Pb2SeTe (P4/nmm), neutral Te vacancy, 32-atom cell; hybrid DFT (HSE06) (remark: doubtful: the moment doesn't fit the electron count, so bands are partly filled on this k-mesh); calculated gap between filled and empty levels: 0.000 eV; net spin moment of the cell: 0.746 μB; largest spin moment on one atom: 0.137 μB